First-principles data

Compound  Case  Functional  Remark  Standard deviation over samples of the lowest formation energy plus long-range migration barrier (charge +1) [eV]
interstitial H in amorphous In-Zn-O with an In/Zn atomic ratio of 1/2  E_F − E_CBM = 0, Δμ = 0 with respect to ½H2  HSE06  a learned potential made the glass; the activation energy is too high, to judge by measurements  0.11
hydrogen interstitial (H_i) in amorphous InGaZnO4  E_F − E_CBM = 0, Δμ = 0 with respect to ½H2  r2SCAN  a learned potential made the glass; the activation energy is too high, to judge by measurements  0.12
interstitial H in amorphous In-Ga-Zn oxide (In:Ga:Zn = 3:1:2)  Fermi level at the conduction band minimum, against ½H2  HSE06  a learned potential made the glass; the activation energy is too high, to judge by measurements  0.13